DFT results

gas-phase reaction TaCl4(dmae) → TaCl4 + dmae, dmae: 2-dimethylaminoethoxo by a collision-limit estimate on CCSD(T)//PBE0-D3(BJ) (remark: not checked against measurements) => maximum possible log10 k∞ at 200 °C, k∞ in s⁻¹ -33.2, maximum possible log10 k∞ at 300 °C, k∞ in s⁻¹ -23.7, maximum possible log10 k∞ at 400 °C, k∞ in s⁻¹ -17.1
CF2CO* on Ru(0001) by rev-vdW-DF2 (remark: this method missed its lab check) => energy of adsorption (negative = exothermic) -3.28 eV, formation energy relative to H2O(g), CH4(g), HF(g) and H2(g) 3.41 eV
antipolar orthorhombic Hf0.5Zr0.5O2 (space group Pbca) in which lanthanum and silicon substitute for 6.25% and 3.12% of the cations, respectively, and 1.56% of the oxygen sites are left empty to compensate, unstressed, disorder represented by a single Zr15Hf14La2SiO63 quasirandom cell by r2SCAN (remark: not checked against measurements) => shortest edge length of the pseudo-cubic unit cell 5.056 Å, bpc (apc ≤ bpc ≤ cpc) 5.126 Å, longest cell edge in the pseudocubic setting 5.256 Å
Ge_Ga point defect in suspended monolayer GaSe by r²SCAN+rVV10 (remark: such values missed their lab check) => (+1/0) charge transition level above the VBM 1.55 eV, (+1/0) charge transition level below the CBM 1.04 eV, Fermi-level position of the +1/0 charge-state transition, with the vacuum level as zero -4.53 eV, (0/−1) charge transition level above the VBM 2.02 eV, (0/−1) charge transition level below the CBM 0.57 eV, Fermi-level position of the 0/-1 charge-state transition, with the vacuum level as zero -4.07 eV
amorphous InGaZnO4, O atom (of a hydroxyl; neighbours Ga at 1.89 Å (which has 4 O), Ga at 1.89 Å (4 O); H at 1.005 Å; 1.0 Å from the defect) at interstitial H (charge +1; as a hydroxyl; nearest metals Ga at 2.4 Å, Zn at 2.6 Å, Ga at 2.6 Å, Ga at 3.1 Å and Zn at 3.1 Å) by LAK with a full core hole on r²SCAN geometries (remark: such values missed their lab check; a learned potential made the glass) => chemical shift of the O K absorption edge onset vs. the same atom with the defect absent 1.92 eV, O K-edge XANES centroid shift (same atom, with defect minus without) 1.30 eV
HfZrO4 in Pc, Ti on Hf's site, polar orthorhombic phase, Hf and Zr in alternate (001) planes, charge +2, spin 1, about C1 symmetry, nucleus: Hf with 7 O at 2.11 to 2.22 Å, 3.28 Å from the atom with the most spin by PBEsol on HSE06 geometries (remark: a lower, rearranged state exists) => Voronoi spin population of the atom -0.007 electrons
free-standing 2H-phase MoTe2 monolayer with one Te atom replaced by O2 by HSE06 (remark: may be a broken-symmetry spin state; such sites, shapes and spins missed their lab check) => spin magnetic moment per supercell, charge state -1 1 μ_B
gas-phase reaction RuI2 → RuI + I by a collision-limit estimate on r²SCAN-D4//PBE0-D3(BJ) (remark: not checked against measurements; spin-orbit coupling is treated only roughly) => maximum possible log10 k∞ at 200 °C, k∞ in s⁻¹ -15.5, maximum possible log10 k∞ at 300 °C, k∞ in s⁻¹ -9.9, maximum possible log10 k∞ at 400 °C, k∞ in s⁻¹ -6.0
polar orthorhombic (Pca21) Hf0.5Zr0.5O2 with Al on 6.25% of the cation sites and compensating vacancies on 1.56% of the O sites, (111) film at +2% biaxial strain, one quasi-random Hf15Zr15Al2O63 cell, uniform polarization reversal with the polar and spacer layers swapping roles by r²SCAN+rVV10 (remark: not checked against measurements; the saddle didn't fully converge; the band's highest image may be no saddle; another path to the same state is lower) => ferroelectric switching barrier 54.9 meV per formula unit
a layer of atomic H on the Al/Ir-terminated IrAl(110) surface, 9.8 H atoms/nm² by RPBE on rescaled rev-vdW-DF2 geometries (remark: the same calculation in rev-vdW-DF2 missed its lab check on pure metals) => mean adsorption energy per H atom (H taken from gaseous ½ H2, negative if exothermic) -0.47 eV
amorphous In-Ga-Zn oxide (In:Ga:Zn = 1:3:2), O atom (bonded to 1 In and 2 Ga; 2.95 Å from the defect) at an O vacancy holding one H (charge -1; as H on metal; the missing O was bonded to 3 Ga and 1 Zn; nearest metals Ga at 2.0 Å, Ga at 2.2 Å, Ga at 2.4 Å, Zn at 2.4 Å and Ga at 3.0 Å) by HSE06 on r²SCAN geometries (remark: such values missed their lab check; a learned potential made the glass; it may ionize in a larger cell; metals trap two of the electrons, and in HSE06 such forms are almost never as stable as charge +1; includes a lasting rearrangement of the glass) => oxygen-17 quadrupolar coupling C_Q 5.87 MHz
reaction Ti(N(CH3)2)(NH)* → Ti(N(CH3)2)* + NH* on N/Ti-terminated TiN(100) by r²SCAN+rVV10//rev-vdW-DF2 (remark: the same calculation in rev-vdW-DF2 missed its lab check; the saddle has no imaginary mode on a rigid slab) => activation energy from the adsorbed reactant 2.81 eV
Si(001)-2×1 with Cl termination, reaction AsH3(g) + Cl* → AsH2* + HCl(g) (exchange with a surface group; the two bonds swap partners) at a surface Si atom, in-plane supercell area of 2.36 nm² by r²SCAN+rVV10 (remark: its k-points omit Γ, so the gap may be too wide) => E_HOMO (slab, vs. vacuum, before reaction) -6.37 eV, lowest unoccupied eigenvalue of the slab prior to the step (E_vac = 0) -4.53 eV, slab HOMO energy vs. vacuum after reaction (any gas-phase product removed) -6.26 eV, post-reaction slab LUMO (vs. vacuum, any volatile product removed) -4.42 eV
gas-phase reaction GaH2(NCO) → GaH2 + NCO by a collision-limit estimate on r²SCAN-D4//PBE0-D3(BJ) (remark: not checked against measurements) => maximum possible log10 k∞ at 200 °C, k∞ in s⁻¹ -29.9, maximum possible log10 k∞ at 300 °C, k∞ in s⁻¹ -21.6, maximum possible log10 k∞ at 400 °C, k∞ in s⁻¹ -15.8
cubic elemental silver in Fm-3m, substitutional Co atom (Co_Ag) by PBEsol => m_loc(Co defect), sign relative to the total moment of the cell 1.72 μ_B
H-terminated GaN(0001)-(2×2) with N adatoms, neutral Sc atom on Ga's site, A = 1.05 nm² per surface cell by r²SCAN+rVV10 => mean length of the Sc atom's bonds to the host (in the top atomic layer (a covered site)) 2.04 Å, mean length of the Sc atom's bonds to the host (in the top atomic layer (a site that bears an adatom)) 2.12 Å, average bond length between Sc in the third atomic layer and its host neighbors 2.13 Å, mean length of the Sc atom's bonds to the host (in the fifth atomic layer) 2.06 Å